Simulation summary

Q: What does hybrid DFT (HSE06) give for a (103) slab of stannite Cu2CdGeS4 (terminated by Cu over S, from the bulk band edges)?
A: The CBM depth below vacuum is 4.20 eV.

Q: What does r²SCAN+rVV10 with HSE06 band edges give for Zr on Sc's site in ScI3 [R-3] (in the growth that favours it most)?
A: The defect formation energy at mid-gap is 0.00 eV.

Task: estimate the r²SCAN+U result for a neutral vacancy on the O sublattice in In2V2O7 [Cm] (site 4b at 0.23 0.33 0.21, O-rich).
Answer: Δμ_tot 0.0 μB

Q: What does DFT (r2SCAN) give for a (11-1) slab of CaMg5Se6 [C2/m] (terminated by Se over 2 Mg, from the bulk band edges)?
A: The CBM depth below vacuum is 3.22 eV.

Q: What does hybrid DFT (HSE06) give for a (001) slab of InRhO3 perovskite (terminated by 2 O over O, from the bulk band edges)?
A: The CBM depth below vacuum is 3.45 eV.

Task: estimate the hybrid DFT (HSE06) result for a (100) slab of Cu3Sn(PO4)4 [Pm] (terminated by 3 O over Cu, from the bulk band edges).
Answer: E_vac − E_VBM 8.82 eV

Task: estimate the DFT (r2SCAN) result for a (100) slab of CuMg6ZnO8 [P4/mmm] (terminated by CuMg2ZnO4 over Mg4O4 and, on the other side, terminated by Mg4O4 over CuMg2ZnO4).
Answer: surface energy averaged over both terminations 0.98 J m⁻² and average isotropic surface stress (positive = tensile) 4.1 N/m

Q: What does RPA+ on HSE06's orbitals give for F hopping between interstitial positions in TiO2 (anatase, q=-1) (remark: this method missed its lab check)?
A: The E_m (3D) is 0.16 eV.

Task: estimate the DFT (r2SCAN) result for the (100) surface of Sr2Ga2S5 [Pbca] (ending in half a plane of Sr2S2 over S).
Answer: surface energy per unit area 0.48 J m⁻²

Task: estimate the hybrid DFT (HSE06) result for the Mg-vacancy pair (Mg_Ga–V_N) in GaN.
Answer: E_bind (E_F at the VBM, isolated defects minus complex) 1.45 eV, E_bind (E_F at midgap, isolated defects minus complex) 0.85 eV, E_bind (E_F at the CBM, isolated defects minus complex) 0.74 eV and E_bind (neutral defects, isolated defects minus complex) 3.81 eV

Task: estimate the hybrid DFT (HSE06) result for the Mg-Te pair (Mg_Ga–Te_P) in GaP.
Answer: E_bind (Mg_Ga′ + Te_P^{•} → (Mg_Ga–Te_P)^{×}, isolated defects minus complex) 0.49 eV

Task: estimate the hybrid DFT (HSE06) result for C on Al's site next to a vacancy of Al in alpha-Al2O3 [R-3c] (remark: C_Al–v_Al(-3) may not be converged; C_Al–v_Al(-4) may not be converged).
Answer: charge-state transition level (4−/3−) referenced to the VBM 6.53 eV and charge-state transition level (4−/3−) under the CBM 1.58 eV

Task: estimate the r²SCAN with HSE06 band edges result for Ba on Rb's site in Rb2Ag4S3 [C2/m] (site 4i at 0.31 0 0.16, in the growth that favours it most).
Answer: defect formation energy at mid-gap 0.63 eV

Task: estimate the hybrid DFT (HSE06) result for a (100) slab of orthorhombic perovskite BaTiO3 (terminated by half a plane of BaO over TiO2, from the bulk band edges).
Answer: CBM depth below vacuum 1.04 eV
In the lab, BaTiO3 (P4mm) shows an electron affinity of 3.82 eV.

Q: What does r²SCAN+rVV10 give for Bi2Se2S [R-3m]?
A: The energy above the convex hull is 0.0 meV atom⁻¹, the cohesive energy is 3.16 eV/atom, the mass per unit volume is 7.20 g/cc and the SOC-corrected formation energy is -0.337 eV/atom.

Q: What does DFT (r2SCAN) give for the (110) surface of NbPd2 [Immm] (ending in NbPd2 over NbPd2)?
A: The E_vac − E_F is 4.68 eV.

Task: estimate the r²SCAN with HSE06 band edges result for interstitial O in SrY2O4 [Cmcm] (in the growth that favours it most).
Answer: E_form at the VBM (q = +1) 0.96 eV, E_form at the VBM (q = 0) 1.88 eV, E_form at the VBM (q = -1) 5.26 eV and E_form at the VBM (q = -2) 7.77 eV

Q: What does r²SCAN+rVV10 with HSE06 band edges give for N on S's site in RbNaS [P4/nmm]?
A: The zero-phonon line for hole capture in charge state -1 is 2.84 eV, the E_rel (h⁺ capture at q = -1) is 0.56 eV, the average vibrational quantum for hole capture by a center of charge -1 is 26 meV, the lower limit on the Huang–Rhys factor for hole capture by a center of charge -1 is 21.2, the classical energy barrier for hole capture by multiphonon emission at charge -1 is 2.34 eV and the emission maximum assuming radiative hole capture by a center of charge -1 is 2.29 eV.

Task: estimate the r²SCAN+rVV10 result for a (102) slab of MgBeTe2 [I-42d] (terminated by Te over Mg2Be2Te2).
Answer: surface energy per unit area 0.49 J m⁻²

Q: What does hybrid DFT (HSE06) give for the (11-20) surface of trigonal Se [P3121] (ending in 2 Se over Se, from the bulk band edges)?
A: The E_vac − E_VBM is 5.40 eV.
In experiments on Se (P3121), the ionisation energy is 6 eV (photoemission threshold).

Task: estimate the DFT (r2SCAN) result for the (001) surface of Ga8Ge [Fmmm] (ending in 3 Ga over 3 Ga).
Answer: E_vac − E_F 4.14 eV

Task: estimate the hybrid DFT (HSE06) result for Cu hopping between interstitial positions in Sc2O3 (bixbyite, q=+1) (remark: this method missed its lab check).
Answer: E_m (3D) 0.19 eV

Q: What does r²SCAN+rVV10 with HSE06 band edges give for Tm on Cd's site in MgCdZn2Se4 [I-42m] (in the growth that favours it most)?
A: The E_form at the VBM (q = +1) is -0.38 eV, the E_form at the VBM (q = 0) is 2.03 eV and the E_form at the VBM (q = -1) is 5.14 eV.

Q: What does DFT (r2SCAN) give for the (010) surface of La3CS2 [Fddd] (ending in La over LaCS2)?
A: The mean tensile surface stress (τ_11 + τ_22)/2 is 1.2 N/m.